Calculations on Al5AgMoNb (Pmm2, No. 25) with DFT (LDA) yield an electronic density of states near the Fermi level (within about 0.2 eV) of 0.344 states/eV per atom.
Calculations on A15 Nb3Si with TPSS yield an electronic density of states near the Fermi level (within about 0.2 eV) of 1.372 states/eV per atom.
Calculations on MoTi2GeSi5 (C2, No. 5) with r2SCAN+SOC yield an electronic density of states near the Fermi level (within about 0.2 eV) of 0.278 states/eV per atom.
Calculations on MgAuCa2 (P4/mmm, No. 123) with rev-vdW-DF2 yield an electronic density of states near the Fermi level (within about 0.2 eV) of 0.764 states/eV per atom and a mean carrier speed at the Fermi energy of 5.270 10⁵ m/s.
Calculations on GaAu2Ni (Pmmm, No. 47) with DFT (r2SCAN) yield an electronic density of states near the Fermi level (within about 0.2 eV) of 0.555 states/eV per atom and a mean carrier speed at the Fermi energy of 5.439 10⁵ m/s.
With hybrid DFT (HSE06), we obtain for In3BN2P2 (P-4m2, No. 115) ((001) biaxial strain, ε = -0.75%) an electronic density of states near the Fermi level (within about 0.2 eV) of 0.061 states/eV per atom, a strain energy per atom of 1.062 meV per atom and a mean in-plane stress σ∥ (positive = tensile) of -1.348 GPa.
Calculations on AlB2-type HfB2 (P6/mmm) (-1.5% uniaxial strain along [11-20]) with hybrid DFT (HSE06) yield an electronic density of states near the Fermi level (within about 0.2 eV) of 0.086 states/eV per atom, a strain energy per atom of 4.341 meV per atom and a uniaxial stress (tension positive) of -9.481 GPa.
With DFT-PBEsol, we obtain for Pt2Nb3Ti3 (Pmm2, No. 25) an electronic density of states near the Fermi level (within about 0.2 eV) of 0.675 states/eV per atom, a Voigt–Reuss–Hill shear modulus of 97.08 GPa, an isotropic Young's modulus in the Voigt–Reuss–Hill (VRH) scheme of 251.0 GPa, a polycrystalline Poisson's ratio ν (Hill average) of 0.293, an aggregate compressional wave velocity VP of 5.641 km s⁻¹ and a shear sound speed (polycrystalline) of 3.054 km s⁻¹.
With HISS, we obtain for PbGe3C2 (P3m1, No. 156) (under 5 GPa pressure) (remark: doubtful) an electronic density of states near the Fermi level (within about 0.2 eV) of 0.080 states/eV per atom.
Calculations on BiAuTe2 (R-3m, No. 166) (cell parameters taken from InBiTe2) with hybrid DFT (HSE06) yield an electronic density of states near the Fermi level (within about 0.2 eV) of 0.260 states/eV per atom and a mean carrier speed at the Fermi energy of 5.350 10⁵ m/s.
Calculations on pentacopper silicide (P-62m, No. 189) with hybrid DFT (HSE06) yield an electronic density of states near the Fermi level (within about 0.2 eV) of 0.250 states/eV per atom.
Calculations on In2AlCo4Ge (Pmmm, No. 47) ((001) biaxial strain, ε = +4.5%) with DFT-PBEsol yield an electronic density of states near the Fermi level (within about 0.2 eV) of 0.598 states/eV per atom, a spin polarization near EF of 23.04 %, a max. atomic spin moment ms of 0.639 Bohr magnetons, a strain energy per atom of 41.81 meV per atom and a mean in-plane stress σ∥ (positive = tensile) of 10.20 GPa.